HISS predicts that a BaYPd2Ga2(11-20) slab (P-3m1) (9.0 Å thick) (remark: doubtful: it includes the strain energy of another functional's geometry) has a surface energy γ of 0.94 J m-2.
SevenNet-l3i5 (machine-learned potential) predicts that a FeBi2F8(010) slab (C2/m) (3.7 Å thick) has a surface energy γ of 0.32 J m-2.
PET-OMAD-S (machine-learned potential) predicts that a ScZrN2(11-20) slab (R-3m) (4.8 Å thick) has a surface energy γ of 3.17 J m-2.
PBEsol gives a Rh2O3(II)-type gallia(010) slab (5.0 Å thick) a surface energy γ of 1.48 J m-2.
WC gives an YRh2PdGa4(11-20) slab (R-3m) (10.5 Å thick) (remark: doubtful: it includes the strain energy of another functional's geometry) a surface energy γ of 1.48 J m-2.
PBEsol predicts that a zinc monoxide(110) slab (I4/m) (17.4 Å thick) has a surface energy γ of 0.52 J m-2.
r2SCAN+rVV10 predicts that a NiCu5Al6(010) slab (Cmmm) (6.2 Å thick) has a surface energy γ of 1.25 J m-2.
vdW-DF-cx predicts that a Ni3Cu(110) slab (P4/mmm) (5.2 Å thick) (remark: doubtful: it includes the strain energy of another functional's geometry) has a surface energy γ of 2.85 J m-2.
r2SCAN gives a MoSi2-type OsAl2(001) slab (8.3 Å thick) a surface energy γ of 2.16 J m-2.
LDA gives a Ti3Te4(110) slab (C2/m) (7.1 Å thick) a surface energy γ of 0.92 J m-2.
r2SCAN+D3(BJ) predicts that the (100) surface of Ti4Al (Imma) (8.8 Å film) has a surface energy γ of 2.47 J m-2.
TPSS gives a SrN6(010) slab (Fddd) (8.6 Å thick) (remark: doubtful: it includes the strain energy of another functional's geometry) a surface energy γ of 0.27 J m-2.
HSE06 predicts that the (010) surface of In2AlP3 (Cm) (18.3 Å film) has a surface energy γ of 0.79 J m-2.
PBEsol gives a MgTiIrAl(110) slab (F-43m) (4.4 Å thick) a surface energy γ of 1.71 J m-2.
r2SCAN predicts that the (100) surface of In3Se2 (Fdd2) (9.1 Å film) (remark: doubtful: it includes the strain energy of another functional's geometry) has a surface energy γ of 0.25 J m-2.
HSE06 predicts that an In3Se(10-10) slab (R-3m) (4.5 Å thick) (remark: doubtful: it includes the strain energy of another functional's geometry) has a surface energy γ of 0.31 J m-2.
PBEsol predicts that a Sr3InAlSi2(010) slab (Imm2) (7.2 Å thick) has a surface energy γ of 0.87 J m-2.
PBEsol gives a Cd4HgTe5(100) slab (I-4m2) (9.2 Å thick) a surface energy γ of 0.25 J m-2.
r2SCAN gives the (110) surface of Ta4VMo (P4/mmm) (9.0 Å film) a surface energy γ of 2.63 J m-2.
HSE06 gives a MoRh4Pt4(100) slab (I4/mmm) (16.3 Å thick) (remark: doubtful: it includes the strain energy of another functional's geometry) a surface energy γ of 2.54 J m-2.
BEEF-vdW gives a SnGe3Se3Te(11-20) slab (R3m) (10.1 Å thick) (remark: doubtful: it includes the strain energy of another functional's geometry) a surface energy γ of 0.31 J m-2.
HSE06 predicts that the (001) surface of LaNiGe2 (Cmcm) (6.3 Å film) (remark: doubtful: it includes the strain energy of another functional's geometry) has a surface energy γ of 1.25 J m-2.
LDA gives a Ta3In(110) slab (P4/mmm) (12.1 Å thick) (remark: doubtful: it includes the strain energy of another functional's geometry) a surface energy γ of 2.22 J m-2.
PBEsol predicts that a zirconium titanate(001) slab (C2/m) (7.2 Å thick) has a surface energy γ of 1.37 J m-2.
PBEsol predicts that a Pd2Ag7(0001) slab (P-31m) (6.9 Å thick) has a surface energy γ of 1.05 J m-2.
HSE06 predicts that a K6O2Se(11-20) slab (P-31m) (3.4 Å thick) has a surface energy γ of 0.23 J m-2.
LDA gives a CoAu2Zn5(100) slab (I4/mmm) (3.9 Å thick) (remark: doubtful: it includes the strain energy of another functional's geometry) a surface energy γ of 1.80 J m-2.
HSE06 gives the (110) surface of Sc5NiAg4 (P4/mmm) (9.3 Å film) (remark: doubtful: it includes the strain energy of another functional's geometry) a surface energy γ of 1.19 J m-2.
HSE06 predicts that the (100) surface of Ca2Cu3O5 (Cmmm) (3.8 Å film) (remark: doubtful: it includes the strain energy of another functional's geometry) has a surface energy γ of 1.07 J m-2.
HSE06 gives the (10-10) surface of CoPt2Ni3 (P-3m1) (4.6 Å film) (remark: doubtful: it includes the strain energy of another functional's geometry) a surface energy γ of 1.82 J m-2.
PBEsol gives a Ba5As2(001) slab (C2/c) (4.3 Å thick) a surface energy γ of 0.41 J m-2.
HSEsol predicts that a LaAu4AgGa2(11-20) slab (R-3m) (11.1 Å thick) (remark: doubtful: it includes the strain energy of another functional's geometry) has a surface energy γ of 1.00 J m-2.